First-principles data

At the PBE+D3(BJ) level, a two-dimensional crystal of 3R-Nb2CS2 (2L) shows a vacuum work function of 5.55 eV. At the AM05 level, the (100) surface of CrCTe (space group Pmn21) (6.8 Å film) shows a vacuum work function of 4.24 eV. According to PW91, orthorhombic IrPtGeSi(100) (space group Pmn2_1) (t_film = 7.2 Å) has a vacuum work function of 4.69 eV. According to PBE+D3(BJ), a two-dimensional crystal of rhombohedral KYF2I2 (space group R3m) (2L) (remark: doubtful) has a vacuum work function of 6.40 eV. At the HSE03 level, orthorhombic CrTiHfN3(010) (space group Imm2) (t_film = 6.5 Å) (remark: doubtful: this k-mesh is coarse for a metal) shows a vacuum work function of 2.76 eV. According to DFT-r2SCAN, monoclinic RhCo(001) (space group C2/m) (t_film = 11.8 Å) has a vacuum work function of 4.66 eV. At the WC level, tetragonal ZrCuSiAs(100) (space group P4/nmm) (t_film = 3.6 Å) shows a vacuum work function of 4.68 eV. At the DFT-PBEsol level, a (101) film of CaCo2As2 (about 7 Å thick (on the ordered crystal's own axes), with Si for the outermost As) shows a vacuum work function of 4.56 eV. Experiment gives SiC (phase not stated) a work function of 3.5 eV (thermionic emission). At the DFT (LDA) level, the (10-10) surface of hexagonal silicon carbide (SiC) (space group P6_3/mmc) (t_film = 9.9 Å) shows a vacuum work function of 6.14 eV. At the DFT (LDA) level, a (0001) film of FeCo2 (about 12 Å thick ({111} on the underlying cubic axes), with Pt for the outermost Co) shows a vacuum work function of 5.48 eV. According to DFT (LDA), tetragonal NbSiAs(100) (space group P4/nmm) (t_film = 5.2 Å) has a vacuum work function of 4.78 eV. According to PBE+D3(BJ), a two-dimensional crystal of orthorhombic TaMoSe4 (space group Pmmn) (3L) has a vacuum work function of 5.45 eV. At the DFT-PBEsol level, hexagonal CoCu(11-20) (space group P-6m2) (t_film = 7.4 Å) shows a vacuum work function of 4.50 eV. At the DFT-r2SCAN level, hexagonal BaAu2(11-20) (space group P6/mmm) (t_film = 4.8 Å) shows a vacuum work function of 3.81 eV. According to WC, hexagonal ZrWC2(11-20) (space group P-6m2) (t_film = 9.3 Å) has a vacuum work function of 3.85 eV. At the rVV10+SOC level, a two-dimensional crystal of trigonal TiPtSe2Te2 (space group P3m1) (2L) (remark: doubtful) shows a vacuum work function of 5.06 eV.